First-principles data

compound & case & method & remark & core-level Ru 3d5/2 binding energy (from the Fermi level, calibrated to one measured line) [eV] & core-level Ru 3d5/2 binding-energy shift (relative to the substrate's own line) [eV] & initial-state part of the Ru 3d5/2 shift (relative to the substrate's own line) [eV] & final-state (screening) part of the Ru 3d5/2 shift (relative to the substrate's own line) [eV] \\
\hline
O(2×2)/Ru(0001) surface with hcp-site O at 1/4 ML coverage & surface Ru atom (bonded to O and 9 Ru, and to O of the adsorbate; 1.1 Å below the adsorbate-free surface's top heavy atom; one of 2 alike) beside intact adsorbed O2, adsorbed at a surface density of 0.99 × 10¹⁴ per cm² & r²SCAN ΔSCF on r²SCAN+rVV10 geometries & at best metastable, as a reacted form is lower & 280.25 & 0.26 & 0.29 & -0.03 \\